epsilon-Bi<sub>2</sub>O<sub>3</sub>; r2SCAN+rVV10; orientation-averaged dn/dp 34.49 10⁻³ per GPa; stress-optical constant C<sub>max</sub> 17.26 per TPa; maximum acousto-optical figure of merit n⁶p²/(ρv³) for longitudinal sound waves 83.00 10⁻¹⁵ s³/kg; maximum Brillouin figure of merit n⁷p²/(ρv) 720.9 10⁻⁹ m² s/kg
Lu3Sc2Al3O12 [Ia-3d]; DFT (r2SCAN); orientation-averaged dn/dp 0.49 10⁻³ per GPa; stress-optical constant C<sub>max</sub> 2.24 per TPa; maximum acousto-optical figure of merit n⁶p²/(ρv³) for longitudinal sound waves 0.15 10⁻¹⁵ s³/kg; maximum Brillouin figure of merit n⁷p²/(ρv) 13.5 10⁻⁹ m² s/kg
InS [Pnma]; r2SCAN+rVV10; orientation-averaged dn/dp 39.59 10⁻³ per GPa; stress-optical constant C<sub>max</sub> 24.81 per TPa; maximum acousto-optical figure of merit n⁶p²/(ρv³) for longitudinal sound waves 94.20 10⁻¹⁵ s³/kg; maximum Brillouin figure of merit n⁷p²/(ρv) 1907.9 10⁻⁹ m² s/kg
K<sub>4</sub>Te<sub>3</sub>S<sub>3</sub> [P1]; r2SCAN+rVV10; orientation-averaged dn/dp 118.03 10⁻³ per GPa; stress-optical constant C<sub>max</sub> 108.15 per TPa; maximum acousto-optical figure of merit n⁶p²/(ρv³) for longitudinal sound waves 678.22 10⁻¹⁵ s³/kg; maximum Brillouin figure of merit n⁷p²/(ρv) 13222 10⁻⁹ m² s/kg